Calculated properties

YGaO₃ (R32); LDA; formation energy per atom: -3.0 eV atom⁻¹
ordered Cd₀.₅Zn₀.₅Se (P6₃mc); PET-MAD-S 1.6 (machine-learned potential); formation energy per atom: -0.8 eV atom⁻¹
ScYGa2N4 (R3m); PBE; formation energy per atom: -0.8 eV atom⁻¹
ordered Ge₂.₅Si₀.₅N₄ (F-43m); PET-OMAD-S (machine-learned potential); formation energy per atom: -0.3 eV atom⁻¹
VMn₂Si₁₂ (C2/c); PBE; formation energy per atom: 0.0 eV atom⁻¹
ordered PtCoGe₀.₅Si₁.₅ (Pm); MACE-MPA-0 (machine-learned potential); formation energy per atom: -0.5 eV atom⁻¹
EuS (Fm-3m); MACE-MPA-0 (machine-learned potential); formation energy per atom: -2.2 eV atom⁻¹ [measured: formation enthalpy = -443.5 kJ/mol (rock-salt, 298 K)]
VWMo₂S₈ (P-6m2); PBE+D3(BJ); formation energy per atom: -1.0 eV atom⁻¹
PdPt₃Si₄ (Pm); PBEsol (remark: doubtful: it includes the strain energy of another functional's geometry); formation energy per atom: -0.7 eV atom⁻¹
Mn₂Fe₂PdNi₃ (P4mm); PBEsol; formation energy per atom: 0.0 eV atom⁻¹
Cu3Sn2Sb2 (Cm); PBEsol; formation energy per atom: 0.0 eV atom⁻¹
CdNiCl₄ (I-4); PBEsol; formation energy per atom: -0.7 eV atom⁻¹
ordered SrHf₀.₅Ti₀.₅O₃ (I4/m); revPBE (remark: doubtful: it includes the strain energy of another functional's geometry); formation energy per atom: -3.0 eV atom⁻¹
LuTiSO₆ (P312); r2SCAN (remark: doubtful: it includes the strain energy of another functional's geometry); formation energy per atom: -2.4 eV atom⁻¹
LiBiO3 (R-3c); PBE; formation energy per atom: -1.2 eV atom⁻¹
CsCrW2O8 (Pccm); PBE+U; formation energy per atom: -2.1 eV atom⁻¹
TiWO5 (I4mm); PBE (remark: doubtful: it includes the strain energy of another functional's geometry); formation energy per atom: -2.4 eV atom⁻¹
MgCuClBr₃, two-dimensional structure; PBEsol; formation energy per atom: -1.1 eV atom⁻¹
GeC (P-6m2); rSCAN (remark: doubtful: it includes the strain energy of another functional's geometry); formation energy per atom: 1.7 eV atom⁻¹
YAsSe₂Te₂ (P-6m2); PBE (remark: doubtful: it includes the strain energy of another functional's geometry); formation energy per atom: -0.5 eV atom⁻¹
ZnS (P6₃mc), initialized in form 1 of P63mc; PBEsol; formation energy per atom: -0.8 eV atom⁻¹ [measured: ZnS (phase not stated): formation enthalpy = -205.98 kJ/mol, or -1.0674 eV/atom (298.15 K)]
Sn₃GePb₃ (Cm); LDA+SOC (remark: doubtful: it includes the strain energy of another functional's geometry); formation energy per atom: 0.2 eV atom⁻¹
InGa₃Al₂P₆ (Pm); r2SCAN (remark: doubtful: it includes the strain energy of another functional's geometry); formation energy per atom: -0.6 eV atom⁻¹
ordered Na₀.₅Li₀.₅HS (Pccm); PBE; formation energy per atom: -0.7 eV atom⁻¹